Simulation summary

PET-OMAD-S (machine-learned potential) run on CaYAuGe (110) surface (F-43m), 10.1 Å film finished: surface energy = 0.78 J/m2
hybrid DFT (HSE06) run on B7N4P3 (Imm2) finished: computed largest Eg near the Fermi energy = 1.558 eV, computed HOMO-LUMO gap = 1.558 eV
DFT (r2SCAN) run on BaAs2P (C2/m) finished: harmonic average of the effective mass of holes over crystal directions = 0.530 m0
r2SCAN+SOC run on ScHfTi2Sb2 (100) surface (I4mm), 3.9 Å film finished: E_vac − EF = 3.65 eV